Calculated properties

At the ωB97X-D3(BJ) level, the reactant complex of the gas-phase reaction Hf(N(CH3)2)4 + SiH(NH2)3 → HfH(N(CH3)2)3 + Si(NH2)3(N(CH3)2) (singlet; second reactant: a molecular model of a hydride on nitride; surface modeled: silicon nitride) shows a Si-N internuclear distance for the bond formed in going from reactants to products of 1.84 Å and a Mayer bond order of the new Si–N bond made by the reaction of 0.81.
At the PBEsol level, t-Hf0.5Zr0.5O2 (space group P42/nmc) with 6.25% W on the cation sublattice and 3.12% compensating cation vacancies per cation site (relaxed lattice parameters and positions (zero stress), one Zr15Hf14W2O64 SQS, no configurational averaging) (remark: not checked against measurements; the tetragonal cell is distorted, and is tetragonal only on average) shows a shortest cell edge in the pseudocubic setting of 5.068 Å, a bpc (apc ≤ bpc ≤ cpc) of 5.077 Å and a longest pseudocubic lattice constant of 5.200 Å.
At the r²SCAN on HSE06 geometries level, a lithium dopant on a gallium site in wurtzite GaN (charge -1, spin 1/2, about C3v symmetry, nucleus: Ga with 4 N at 1.95 to 1.96 Å, 2.97 Å from the atom with the most spin) shows a ⁶⁹Ga quadrupole coupling constant of 2.60 MHz and a net spin within the atom's Voronoi cell of -0.004 electrons.
According to RPBE//rev-vdW-DF2, the reaction CH2CNHCH* → CH2CNHC* + H* on Co/Si-terminated CoSi(100) (remark: not checked against measurements) has a ΔE_rxn (species adsorbed separately) of 0.81 eV.
At the HSE06-D3(BJ)//r²SCAN+rVV10 level, the reaction SiH4(g) → SiH3* + H* (dissociative adsorption) at the two atoms of one dimer (bare Si and bare Si) on uncovered Si0.5Ge0.5(001) growth surface with 2×1 surface symmetry (in-plane supercell area 2.46 nm²) (remark: r2SCAN+rVV10 missed its lab check on barriers; one random arrangement of the alloy) shows a barrier height referenced to the adsorbed state of 0.46 eV, an energy of the transition state above the separated reactants of -0.17 eV, a reverse activation barrier Ea(rev) of 2.08 eV and an overall reaction barrier, maximum energy rise from any state to a subsequent state of 0.46 eV.
According to ωB97M-V//ωB97X-D3(BJ), the gas-phase ion-pair dissociation e⁻ + OsH2 → OsH⁺ + H⁻ + e⁻ (remark: not checked against measurements) has a 0 K thermochemical threshold energy of 10.30 eV.
According to PBE0-D3(BJ)//ωB97X-D3(BJ), gaseous SnOI (name: iodooxotin) (remark: not checked against measurements) has a vertical ionization potential of 9.37 eV, an adiabatic IE with rearrangement upon ionization of 7.70 eV and an electron affinity (adiabatic) of 3.18 eV.
According to PBEsol ΔSCF on r²SCAN+rVV10 geometries, a Cl atom (bonded to In, and to Ru of the surface; one of 2 alike) of intact adsorbed InCl3 on Ru(0001) with a quarter monolayer of atomic oxygen adsorbed at hcp hollows in a (2×2) arrangement (0.99 nm⁻² coverage) (remark: not checked against measurements; partly dissociated, with a bond stretched by over 18%; at best metastable, as a reacted form is lower) has a Cl 2p3/2 CLS vs. In-bonded Cl in gas-phase InCl3 (WF of the adsorbate-free surface added) of -3.03 eV.
At the ωB97M-V//ωB97X-D3(BJ) level, the gas-phase dissociative ionization e⁻ + Zr(NH2)2(NMe2) → Zr(NH2)(NMe2)⁺ + NH2 + 2 e⁻ (remark: not checked against measurements) shows a 0 K thermochemical threshold energy of 10.15 eV.
At the r2SCAN level, a free-standing 1.13 nm thick (110) film of MoSi2 (I4/mmm, No. 139) (5-atomic-layer slab, ordered H adsorption on the top side at a coverage of 5.6 × 10¹⁴ atoms/cm², conduction along [1-1-1] at 300 K) (remark: not checked against measurements) shows a width-normalised ballistic conductance for a chemical potential shift of -0.2 eV of 6.46 G₀/nm, a width-normalised ballistic conductance for a chemical potential shift of -0.1 eV of 5.09 G₀/nm, a width-normalised ballistic conductance for a chemical potential shift of +0.1 eV of 4.86 G₀/nm and a width-normalised ballistic conductance for a chemical potential shift of +0.2 eV of 5.24 G₀/nm.
At the r²SCAN-D4/SMD//B3LYP-D4 level, the aqueous cleavage of the Si-O bond of Si(CH3)3-OSi(OH)3 (a cluster model of a silylated oxide or low-k film) by HF with H3PO4 (3 additional explicit water molecules, 1 M preassociated etchant, direct pathway without adduct formation) (remark: this method missed its lab check; the change with temperature is unreliable) shows a log10 of the per-bond transition state theory rate in s⁻¹ at 80 °C with 1 M preformed etchant complex of -1.8 and a log10 of the per-bond transition state theory rate in s⁻¹ at 160 °C with 1 M preformed etchant complex of -1.0.
According to HSE06 on r²SCAN geometries, an O atom (neighbours Ga at 1.86 Å (which has 4 O), Zn at 1.99 Å (4 O), Zn at 2.03 Å (4 O), In at 2.34 Å (6 O); 2.31 Å from the defect) at interstitial H (charge 0; as H on metal; nearest metals Zn at 1.7 Å, In at 1.9 Å, Ga at 2.8 Å, Zn at 2.8 Å and In at 2.9 Å) in am-InGaZnO4 (remark: a learned potential made the glass; the structure isn't a minimum in HSE06; this form is never the stable one in HSE06) has a contact hyperfine parameter for O-17 of -31.4 MHz, a principal ¹⁷O HFCC (smallest in magnitude) of -4.4 MHz, a principal ¹⁷O hyperfine coupling constant of intermediate magnitude of -4.5 MHz and a principal value of A(¹⁷O) with the largest magnitude of -85.4 MHz.